First-principles data

[r²SCAN] magnesium aluminum tin oxide (Mg3Al2SnO8) (space group Cm): ΔE_f = -2.8 eV atom⁻¹